{"compound": "RbMoF6", "space_group": "R-3", "method": "HSE06", "V/N [Å^3/atom]": 17.7}
{"compound": "Ag3SnF7", "space_group": "Cm", "system": "pressurized to 8 GPa", "method": "PBEsol", "remark": "doubtful", "a-axis length [Å]": 7.522, "d_min(Ag–first shell) [Å]": 2.316, "longest center-to-vertex distance in the Ag coordination polyhedron [Å]": 2.529}
{"compound": "ordered Sc0.5In0.5N", "space_group": "P3m1", "system": "pressurized to 4 GPa", "method": "r²SCAN", "calculated bandgap energy [eV]": 1.90}
{"compound": "Pb2AlNbO6", "space_group": "Fm-3m", "method": "MS2", "calculated lowest direct band-gap energy E_dir [eV]": 2.667}
{"compound": "W3Ru", "space_group": "Fm-3m", "method": "PBEsol", "single-crystal elastic constant C44 [GPa]": 141.8, "Poisson's ratio (Voigt–Reuss–Hill average)": 0.346, "longitudinal sound velocity vl (polycrystalline) [km s⁻¹]": 5.137, "aggregate shear-wave velocity VS [km s⁻¹]": 2.495, "θD from the mean sound velocity [K]": 336.8}
{"compound": "ordered Cd0.4Hg0.6S0.2Se0.2Te0.6", "space_group": "Cm", "method": "PBEsol", "calculated bandgap energy [eV]": 0.00}
{"compound": "ordered Mg0.6Zn0.4O", "space_group": "I4/mmm", "system": "+1.8% [001]/[100] shear strain", "method": "PBEsol", "lowest zone-center optical phonon frequency (negative if imaginary) [cm^-1]": 115.9, "average κL at 300 K [W/mK]": 12.66, "κph(300 K) perpendicular to the c axis [W/mK]": 13.90, "Tr(κL)/3 at 300 K with zero isotopic mass variance [W/mK]": 12.93}
{"compound": "NiPd4Al5", "space_group": "P4/mmm", "method": "r²SCAN", "enthalpy of formation [eV atom⁻¹]": -0.85}
{"compound": "Ru3Cu2Ag", "space_group": "P3m1", "system": "at the lattice parameters of Ru3Ir2Ag", "method": "MGGAC", "N(E) within ~0.2 eV of EF [states/eV per atom]": 0.721, "spin polarization near EF [%]": -11.58, "maximum local spin moment [Bohr magnetons]": 1.228}
{"compound": "CsAuH3", "space_group": "I4/mmm", "method": "r²SCAN", "hole effective mass (harmonic mean over directions) [m_0]": 0.635}
{"compound": "Nb2Pd2LiAg", "space_group": "Amm2", "system": "at the lattice parameters of Zr2Pd2LiAg", "method": "PBEsol", "N(E) within ~0.2 eV of EF [states/eV per atom]": 0.814}
{"compound": "rock-salt yttrium nitride", "space_group": "Fm-3m", "system": "+2.4% [001]/[110] shear strain", "method": "MACE-MPA-0 (machine-learned potential)", "E_strain [meV atom⁻¹]": 3.396, "shear stress τ [GPa]": 3.050}